## HfSeTe, atomically thin sheet
PBEsol+SOC results
remark: doubtful
work function Φ: 4.81 eV

## Pt2VSe6, atomically thin sheet
GGA-PBEsol results
work function Φ: 5.29 eV

## Mo2WNbS5Se3, atomically thin sheet, under an in-plane biaxial strain of -1%
GGA-PBE results
remark: doubtful
work function Φ: 5.55 eV

## SnVS4, atomically thin sheet
GGA-PBEsol results
work function Φ: 5.92 eV

## Hf2VSe6, sheet, -2.4% biaxial strain in its plane
WC results
work function Φ: 5.28 eV

## TiSe2, atomically thin sheet
HSE results
remark: doubtful: this k-mesh is coarse for a metal
work function Φ: 5.12 eV

## Nb2CS2, sheet, +3% uniaxial strain along a shortest lattice vector, other dimensions held
r²SCAN results
work function Φ: 5.76 eV

## WTaS2Se2, atomically thin sheet, -0.8% in-plane uniaxial strain perpendicular to the shortest lattice vector
GGA-PBE results
remark: doubtful
work function Φ: 5.52 eV

## TiReS2Se2, sheet
GGA-PBEsol results
remark: doubtful
work function Φ: 5.74 eV

## TiSSe, atomically thin sheet, +2.4% in-plane uniaxial strain perpendicular to the shortest lattice vector
GGA-PBEsol results
work function Φ: 5.51 eV

## ZrWS4, atomically thin sheet, +0.5% in-plane uniaxial strain perpendicular to the shortest lattice vector
GGA-PBEsol results
work function Φ: 6.10 eV

## WSeTe, atomically thin sheet, uniaxially strained by +6% along a shortest lattice vector, transverse dimensions unchanged
GGA-PBE results
work function Φ: 4.85 eV

## PbGeS2Se2, atomically thin sheet, under an in-plane biaxial strain of +1.6%
DFT-LDA results
work function Φ: 6.24 eV

## CuO, atomically thin sheet
GGA-PBEsol results
work function Φ: 5.31 eV

## ZrSnSe4, sheet, on the lattice of ZrSnS4
WC results
work function Φ: 5.61 eV

## GeIn2STe3, sheet, on the lattice of GeAs2STe3
GGA-PBE results
work function Φ: 4.74 eV